With HSE06, we obtain for a vacant Al site next to a Hf-on-Al substitution in θ-aluminium oxide (charge-state-specific ground-state geometry) (remark: the spin is unsure; the supercell may bias an open shell's anisotropy; not checked against measurements) a lowest principal elastic dipole moment at charge 0 (positive sign: defect expands the lattice) of -2.5 eV, an intermediate eigenvalue of the elastic dipole tensor in charge state 0 (positive for lattice expansion) of 3.4 eV and a largest principal value of the elastic dipole tensor in charge state 0 (positive for lattice expansion) of 19.6 eV.